First-principles data

GGA-PBEsol run on cubic Fr2AgGaF6 (space group Fm-3m), biaxially strained by -0.75% in the (111) plane finished: softest optical mode frequency at q = 0 (negative if unstable) = 57.64 cm^-1
r2SCAN meta-GGA run on RhIr2 (space group I4/mmm), on the lattice of RhCu2 finished: basal-plane resistivity scaling figure of merit (ρ0λ) = 3.372 10⁻¹⁶ Ω m², ρ0 × λ (∥ c) = 4.613 10⁻¹⁶ Ω m²
GGA-PBEsol run on MgCdS2 (space group R3m), at 6 GPa finished: softest optical mode frequency at q = 0 (negative if unstable) = 41.41 cm^-1, average κL at 300 K = 4.717 W m-1 K-1, phonon thermal conductivity perpendicular to the c-axis at 300 K = 5.272 W m-1 K-1, κL,c(300 K) = 3.607 W m-1 K-1, average κL at 300 K (isotopically pure) = 4.772 W m-1 K-1
HSE06 hybrid DFT run on trigonal ordered Hf0.25Ti0.5Zr0.25N (space group P3m1), at the lattice parameters of HfTi2MoN4 finished: density of states within about 0.2 eV of the Fermi energy = 0.261 states/eV per atom
HSE06 hybrid DFT run on tetragonal NaAgTe (space group P4/nmm) finished: softest optical mode frequency at q = 0 (negative if unstable) = 39.32 cm^-1
PBE0 run on NaMgZnBO3Br2 (space group R3) finished: theoretical direct band gap = 6.099 eV, modulus of rigidity (Hill average) = 14.04 GPa, Young's modulus (Voigt–Reuss–Hill average) = 37.07 GPa, elastic constant C11 = 87.44 GPa, elastic constant C12 = 33.47 GPa, elastic constant C13 = 17.85 GPa
r2SCANh run on monoclinic ordered MgBiS2I0.5Br0.5 (space group Cm) finished: atomic volume = 25.0 Å3/atom
r2SCAN meta-GGA run on monoclinic PbGe2Te3 (space group Cm), biaxially strained by +1% in the (001) plane finished: atomic volume = 31.6 Å3/atom
r2SCAN meta-GGA run on Ca2CuIn (space group P4/mmm), on the lattice of Ca2AgIn finished: ρ0 × λ (∥ c) = 14.62 10⁻¹⁶ Ω m²
HSE06 hybrid DFT run on tetragonal ordered Mg0.5Cd0.5Sc4Zr (space group I4/mmm) finished: atomic volume = 23.9 Å3/atom
r2SCAN meta-GGA run on tetragonal RuPb2 (space group I4/mcm), at a pressure of 3 GPa finished: atomic volume = 21.2 Å3/atom
HSE06 hybrid DFT run on rhombohedral CaZn2Al (space group R-3m) finished: density of states within about 0.2 eV of the Fermi energy = 0.349 states/eV per atom, ⟨vF⟩ = 8.324 10⁵ m/s
r2SCAN meta-GGA run on GaAlPBi (space group P3m1) (remark: without LO-TO splitting) finished: top zone-centre optical mode = 361 cm^-1
r2SCAN meta-GGA run on tetragonal ordered Mg0.5Zn0.5S (space group I-42d) finished: softest optical mode frequency at q = 0 (negative if unstable) = 102.7 cm^-1, average κL at 300 K = 14.38 W m-1 K-1, phonon thermal conductivity perpendicular to the c-axis at 300 K = 14.31 W m-1 K-1, κL,c(300 K) = 14.52 W m-1 K-1, average κL at 300 K (isotopically pure) = 14.86 W m-1 K-1
r2SCAN meta-GGA run on tetragonal ordered Sn0.1Si0.9 (space group I-4) finished: density ρ = 2.896 g/cm³, mean NN distance = 2.377 Å, unit-cell edge length a = 8.762 Å, cell length c = 5.549 Å, average Sn-site bond length (4 nearest neighbors) = 2.571 Å
PET-MAD-S 1.6 (machine-learned potential) run on tetragonal Zr3AgZn2 (space group P4/mmm), biaxially strained by +1.6% in the (001) plane (remark: without LO-TO splitting) finished: top zone-centre optical mode = 185 cm^-1
r2SCAN meta-GGA run on Cd2Zn3Se3Te2 (space group R3m), -0.5% biaxial strain in the (11-20) plane finished: softest optical mode frequency at q = 0 (negative if unstable) = 24.73 cm^-1
r2SCAN+D3(BJ) run on orthorhombic SbNS2Cl6 (space group Immm), at a pressure of 1.5 GPa (remark: without LO-TO splitting) finished: top zone-centre optical mode = 1556 cm^-1
HISS run on Tl2Ag2SeTe (space group P-6m2) finished: effective mass of electrons = 0.07 m0
PET-OMAD-S (machine-learned potential) run on monoclinic Au5Sn (space group C2/m) finished: Γ-point frequency of the computational cell's topmost phonon branch = 134.9 cm^-1
PET-OMat-S (machine-learned potential) run on trigonal Pd3AgCu2 (space group P-3m1) finished: atomic volume = 14.6 Å3/atom
HSE06 hybrid DFT run on orthorhombic ordered In0.25Al0.75P0.25As0.75 (space group Pmm2), at a pressure of 4 GPa finished: theoretical bandgap energy = 1.86 eV
HSE06 hybrid DFT run on trigonal PbZn2SeTe2 (space group P3m1) (remark: doubtful: it includes the strain energy of another functional's geometry) finished: formation energy per atom = -0.38 eV per atom
GGA-PBEsol run on orthorhombic MgZn2O3 (space group Imm2) finished: softest optical mode frequency at q = 0 (negative if unstable) = 114.9 cm^-1, average κL at 300 K = 31.68 W m-1 K-1, average κL at 300 K (isotopically pure) = 34.15 W m-1 K-1